Task: estimate the r2SCAN result for GaFe4Mn [P-1].
Answer: lowest energy change on exchanging the positions of two dissimilar atoms -0.02 eV

Q: What does r2SCAN+rVV10 give for ZrLi2Rb2Se4 [C222]?
A: The heat of formation is -1.50 eV atom⁻¹.

Q: What does r2SCAN+D4 give for Sb2PSe2 [C2/m]?
A: The magnetic moment is 0.00 μ_B/atom.

Task: estimate the HSE06 with spin-orbit coupling where it matters, averaged at 300 K, over all directions result for InZnAsTe [R3m].
Answer: average hole effective mass (HSE06) 0.47 mₑ

Task: estimate the r2SCAN result for Mn2Pd5Cu [I4/mmm].
Answer: heat of formation -0.35 eV atom⁻¹

Task: estimate the r2SCAN result for RhCrTi2 [P4/mmm] (remark: the magnetic order is undecided).
Answer: magnetic moment 0.21 μ_B/atom

Task: estimate the r2SCAN result for Au2Y5Si2 [Cmce].
Answer: cell volume per atom 24.2 Å3/atom

Q: What does r2SCAN give for AlGa2Ti2 [P4/m]?
A: The mass density is 5.60 g cm⁻³, the energy relative to competing phases is 8 meV atom⁻¹, the cohesion energy is 4.22 eV atom⁻¹ and the density of states at the Fermi level is 0.55 per eV per atom.

Q: What does HSE06 give for IrAsSe [P213]?
A: The calculated band-gap energy is 2.10 eV.

Task: estimate the r2SCAN result for Pa2LuO6 [Immm].
Answer: heat of formation -3.95 eV atom⁻¹

Q: What does r2SCAN give for a (131) slab of Nb4C2P [Cmcm]?
A: The E_surf is 1.95 J/m2.

Q: What does r2SCAN give for ordered inverse spinel TiZn2O4?
A: The magnetic moment is 0.00 μ_B/atom.